First-principles data

At the r2SCAN level, an In atom (with a share of the trapped electrons; neighbours O at 2.07, 2.17, 2.20 and 2.27 Å; nearest metal In at 2.79 Å; 2.82 Å from the defect) at interstitial H (charge -1; as a hydroxyl; nearest metals Ga at 2.4 Å, In at 2.8 Å, In at 3.0 Å, In at 3.2 Å and Ga at 3.2 Å) in a-In–Ga–Zn–O with cation ratio In:Ga:Zn = 3:2:1 (remark: a learned potential made the glass; it may ionize in a larger cell; metals trap two of the electrons, and in HSE06 such forms are almost never as stable as charge +1; includes a lasting rearrangement of the glass) shows a defect-induced increase in the s-electron population of the atom's sphere of 0.14. At the harmonic transition-state theory on optB88-vdW//rev-vdW-DF2 level, the cleavage of AlHCl2* into AlCl2* and H* on the Al/Cu-terminated (101) surface of θ-phase CuAl2 (remark: the same calculation in rev-vdW-DF2 missed its lab check on barriers) shows a log10(k$_1$/s⁻¹), forward step, T = 200 °C of 12.1, a log10(k$_1$/s⁻¹), forward step, T = 300 °C of 12.4, a log10(k$_1$/s⁻¹), forward step, T = 400 °C of 12.6, a log10 of the reverse rate constant in s⁻¹ at 300 °C, per site at unit coverages of 10.8 and a log10 of the reactive sticking coefficient at 300 °C of 0.0. According to PBEsol ΔSCF on r2SCAN+rVV10 geometries, an N atom (bonded to 3 Si, and to Ta of the surface) of intact adsorbed trisilylamine on bare cubic TaN(100), distorted (coverage 0.65 per nm²) (remark: its lab check passed, but had no case like this; the thin slab distorts; the surface is metastable, as it has a lower form; the slab is probably too thin, so it may be 0.4 eV off; at best metastable, as a reacted form is lower; a bond of the surface opens) has a N 1s core-level binding energy (CLBE, Fermi-level reference, aligned to one measured peak) of 398.58 eV and an E$_B$(N 1s) − E$_B$(substrate N 1s) of -0.06 eV. According to HSE06 on r2SCAN geometries, an O atom (bonded to 1 Ga and 2 Zn at 1.79 to 2.06 Å) in amorphous Ga-Zn-O with Ga:Zn = 1:1 (sample 5, generated by quenching, no defect introduced) (remark: such values missed their lab check; a learned potential made the glass) has a ¹⁷O quadrupole coupling constant (C_Q) of -4.87 MHz. According to HSE06 on r2SCAN geometries, crystalline InGaZnO$_4$ (R3m) at a substitutional La doping level of 1.4×10²¹/cm³ (Ga-site fraction 11.1%) (Ga/Zn layer-ordered crystal, periodic neutral dopants, pristine r2SCAN cell, no SOC) (remark: not checked against measurements) has an electron–dopant scattering potential (rms matrix element × cell volume) for states 0.73 Å⁻¹ apart and 1.51 eV from the band edge of 55 eV Å³. According to DD-PBE0 on HSE06 geometries, Re on Ga's site in InGaZnO4 [P2/m] (Ga and Zn ordered in rows, charge +1, spin 3/2, about C1 symmetry, nucleus: Ga with 4 O at 1.88 to 1.92 Å, 3.18 Å from the atom with the most spin) (remark: the isotropic part lacks core polarization) has a ⁶⁹Ga isotropic hyperfine coupling of 49.7 MHz and a ⁶⁹Ga anisotropic hyperfine parameter b (A∥ = a + 2b) of 1.67 MHz. According to PBEsol ΔSCF on r2SCAN+rVV10 geometries, an N atom (in C6H16N2Ti; bonded to 2 C and Ti; one of 2 alike) of the adsorbed product of the step O-H* + O-Ti(NEtMe)3* → (O)2Ti(NEtMe)2* + HNEtMe (earlier: Ti(NEtMe)4 binds at O-H and loses NEtMe as HNEtMe) on hydroxylated (001) surface of anatase TiO$_2$ with 4.7 terminal OH groups per nm² (θ = 0.78 nm⁻²) (remark: its lab check passed, but had no case like this; the real surface's full reconstruction is left out; the product may have lower forms) has a binding energy E$_b$ of the nitrogen 1s level with respect to the vacuum level of the surface without adsorbates (calibrated to one measured line) of 403.24 eV. At the HSE06 ΔSCF on r2SCAN geometries level, a hydrogen interstitial paired with a zinc vacancy defect in sphalerite (zinc sulfide) (charge -1, atom: S with 1 H at 1.36 Å and 3 Zn at 2.38 to 2.39 Å, 1.4 Å from the defect) (remark: such values missed their lab check, which had only other elements) shows a change in sulfur 2p binding energy from its perfect-crystal value of 0.79 eV. At the r2SCAN on r2SCAN+rVV10 geometries level, one H2O molecule in a-MgSiO$_3$ (at one cell's bottleneck, in a ring of 1 Mg, 4 Si and 5 O atoms, centred 1.8 Å from the nearest atom of the undisturbed glass, closest contact H to O 1.57 Å) (remark: not checked against measurements; a learned potential made the glass; bonds of the glass change; for the intact gas, which may also react with the glass; a lower path may be missing) shows a permeation barrier (highest point on the lowest-barrier path through the glass, relative to the free gas) of 1.72 eV and an activation energy for diffusion, from the most stable site to the top of the easiest path through the glass of 2.90 eV. According to r2SCAN+rVV10, the ligand transfer F* + In(CH3)3 → CH3* + InF(CH3)2, which hands CH3 to a top Hf atom (originally bonded to 6 F) on (100)-oriented HfF$_4$ surface (1.52 nm² supercell) has a carbon-hafnium distance in the transition-state geometry, for the bond that forms of 2.29 angstrom, an indium-fluorine distance in the transition-state geometry, for the bond that forms of 2.63 angstrom, a r(In-C) at the TS, bond broken of 2.79 angstrom, a r(F-Hf) at the TS, bond broken of 1.93 angstrom and a lower-bound estimate of the imaginary harmonic frequency at the transition state of 48 cm-1. According to PBEsol at r2SCAN's lattice, a silicon-on-hafnium substitution paired with a scandium-on-hafnium substitution in ferroelectric orthorhombic hafnium oxide (charge -2, C1 symmetry, local vibrational mode: the only one, mainly a stretch of O-Si) (remark: its lab check passed, but had no case like this; may lie within the host's longitudinal optical band) has a harm. freq. of 779 cm-1. At the HSE06 on r2SCAN geometries level, Zn$_2$SnO$_4$ (P$_{4122}$) doped to 1.5×10²¹ cm⁻³ with Sb on the Sn sublattice (12.5% of sites) (periodically repeated neutral dopants, lattice constants fixed at the undoped r2SCAN values, no SOC) (remark: this method missed its lab check) shows a calculated dopant-induced band-gap change ΔE$_g$ between host-derived band edges of -0.242 eV. At the HSE06 level, a gallium vacancy defect paired with a nitrogen-on-oxygen substitution in β-gallium oxide (with the Ga site 4-coordinated by O (⟨d⟩ = 1.84 Å) and the O site 3-coordinated by Ga (⟨d⟩ = 1.91 Å), net spin moment 1 μ_B at q = +3, 0 μ_B at q = +2, q = +2 metastable) (remark: one charge is never the lowest (negative U); the same atoms are lower as another defect; it has rearranged away from the named sites; such energies were too low in their lab check) shows a vertical emission energy for radiative electron capture at charge state +3 of 0.40 eV. According to DD-PBE0 on r2SCAN+rVV10 geometries, a SrO/BaO superlattice (rock salt, (111) orientation) (R$\bar{3}$m symmetry, alternating blocks of 2 and 2 cation planes, mechanically free) (remark: not checked against measurements) has a calculated E$_{gap}$ of 4.50 eV. According to HSE06 ΔSCF on r2SCAN+rVV10 geometries, a Hf atom (in Cl3Hf; bonded to 3 Cl, and to As of the surface) of the adsorbed product of the step HfCl4 → HfCl3* + Cl* on pristine InAs(110) (θ = 0.64 nm⁻²) (remark: its lab check passed, but had no case like this; its calibration, in a metal, may not carry over; the product may have lower forms; less sure, as electrons probably drifted into a level that the hole pulls down; less sure for a transition metal in a compound) has a binding energy E$_b$ of the hafnium 4f7/2 level with respect to the vacuum level of the surface without adsorbates (calibrated to one measured line) of 21.93 eV. According to optB88-vdW//rev-vdW-DF2, AlBrI$_2$ adsorbed on Al-terminated D023-ZrAl$_3$(110) (remark: the same calculation in rev-vdW-DF2 missed its lab check; some starts fell apart, so it may be short-lived) has an adsorption energy (negative values indicate binding) of -2.52 eV and an energy of formation from Al(s), HBr(g), HI(g) and H$_2$(g) of -5.57 eV.